Ga4BiSb3 (space group P-43m); r2SCAN+rVV10; LSPR quality factor −ε′/ε″ (λ = 250 nm): 0.43